Simulation summary

Task: estimate the MACE-MPA-0 (machine-learned potential) result for PtPdFe2 (C2/m).
Answer: bulk modulus 184 GPa

Task: estimate the GGA-PBE result for WMoS4 (P-6m2) (+1.5% biaxial strain in the (0001) plane, other dimensions held).
Answer: mean electron effective mass 0.65 m_e

Task: estimate the GGA-PBE result for HfH2 (Fm-3m) (on the lattice of TiH2).
Answer: density of states within about 0.2 eV of the Fermi level 0.343 states/eV per atom, mean Fermi velocity 3.224 10⁵ m/s, elastic constant C11 215.3 GPa, elastic constant C12 362.4 GPa and elastic constant C44 -64.76 GPa

Q: What does MACE-MPA-0 (machine-learned potential) give for HfVO4 (Pc)?
A: The shear modulus (Hill average) is 66.18 GPa, the Young's modulus (Hill average) is 178.0 GPa, the Poisson's ratio (Hill average) is 0.345, the longitudinal speed of sound in a polycrystal is 6.152 km/s, the transverse speed of sound in a polycrystal is 2.993 km/s and the elastic Debye temperature is 450.3 K.

Q: What does GGA-PBEsol give for Zr3Si3N8 (P-6)?
A: The elastic constant C33 is 293.6 GPa, the elastic constant C44 is 21.45 GPa, the Poisson's ratio (Hill average) is 0.388, the longitudinal speed of sound in a polycrystal is 6.315 km/s, the transverse speed of sound in a polycrystal is 2.698 km/s and the elastic Debye temperature is 381.2 K.

Task: estimate the r²SCAN result for TiRuIrAl (P4mm) (+1.2% biaxial strain in the (110) plane).
Answer: lowest optical phonon at the zone centre (negative if imaginary) 134.4 cm⁻¹

Q: What does GGA-PBEsol give for TiBiFe2O6 (R3) (+1% biaxial strain in the (0001) plane)?
A: The net magnetic moment is 0.01 μB/atom.

Q: What does PET-OMAD-S+D3(BJ) (machine-learned potential) give for Sn4S5Se3 (Cm)?
A: The formation energy is -0.50 eV/atom.

Task: estimate the DFT-LDA result for CsRbSn2Cl6 (P4/mmm).
Answer: computed smallest direct gap 0.239 eV

Task: estimate the SevenNet-l3i5 (machine-learned potential) result for PtNi (Pmmn).
Answer: volume 13.3 Å³/atom

Q: What does GGA-PBE give for Ti3Co3Ge2Si (P-6) (-1.5% biaxial strain in the (10-10) plane)?
A: The volume is 13.3 Å³/atom.

Task: estimate the GFN1-xTB (tight binding) result for wurtzite SiGe (P63mc).
Answer: shear modulus (Hill average) 38.09 GPa, Young's modulus (Hill average) 97.87 GPa and energy relative to the Pmm2 structure 18.53 meV/atom